Calculated properties

1. am-Al2O3 with a surface F concentration of 7.2 at./nm², surface F atom (bonded to Al; 0.3 Å above the adsorbate-free surface's top heavy atom) beside intact adsorbed EtSH, adsorbed at an areal density of 0.90/nm²: r²SCAN+rVV10 (remark: one small patch, and a learned potential made the glass; the surface is metastable, as it has a lower form; a bond of the surface opens) bond length F-Al 1.67 Å